Simulation summary

| Crystal | Symmetry | System | Functional | E_surf [J/m^2] |
|---|---|---|---|---|
| CsSrAsTe3 | P21/c, #14 | (100)-oriented surface | r²SCAN+rVV10 | 0.23 |
| Ba3Te4O11 | P-1, #2 | (01-1)-oriented surface | r²SCAN+rVV10 | 0.46 |
| AuIn2PSe2 | I-4m2, #119 | (001)-oriented surface | r²SCAN+rVV10 | 0.30 |
| 1:2 ordered perovskite Ba3CoNb2O9 | - | (11-21)-oriented surface | DFT-r2SCAN | 1.02 |